Computed values

HSE06 run on C (space group Fd-3m), Ge migration by the interstitial mechanism, path: the lowest for long-range travel, charge +2 (remark: a rival form or path lies close; the same calculation in r2SCAN missed its lab check) finished: lowest principal value of the saddle's elastic dipole less the ground state's orientation average (positive if it expands the crystal) = -37.1 eV, middle principal value of the saddle's elastic dipole less the ground state's orientation average (positive if it expands the crystal) = -2.9 eV, highest principal value of the saddle's elastic dipole less the ground state's orientation average (positive if it expands the crystal) = 34.3 eV
transition-state theory on r²SCAN+rVV10 run on SiOCH model surface of methylated a-SiO2 (2.8 Si-CH3/nm², 1.4 OH/nm²), reaction Ru(tmm)(CO)3 → Ru(tmm)(CO)2* + CO (Ru(tmm)(CO)3 = tricarbonyl(trimethylenemethane)ruthenium) at a full inhibitor layer of butyl(dimethylamino)dimethylsilane (bound by SiMe2(nBu)(NMe2) + H* → SiC6H15* + C2H7N; 0.7 per nm²), supercell area 1.45 nm², p_gas = 10 Pa (remark: not checked against measurements; from a constrained structure, not a true saddle; one patch of a glass that a learned potential made; the slab may have a lower form; with estimated vibrations) finished: Arrhenius activation energy of the reaction from the adsorbed state (250 °C) = 2.00 eV, log10 of the prefactor of the reaction from the adsorbed state in s⁻¹ (250 °C) = 13.1, log10 of the rate constant of the reaction from the adsorbed state in s⁻¹ (250 °C) = -6.2, log10 of the reverse rate constant in s⁻¹ (250 °C) = 12.5, log10 of the reaction probability per collision (250 °C) = -19.3